Computed values

| Compound | Case | Method | Bader charge of the reacting Ni atom at the transition state [e] | Bader charge of the reacting C atom at the transition state [e] |
|---|---|---|---|---|
| bare W(110) | reaction Ni(CO)4 → Ni(CO)3* + CO* (dissociative adsorption), 1.13 nm² cell | r2SCAN+rVV10 | 0.36 | 0.29 |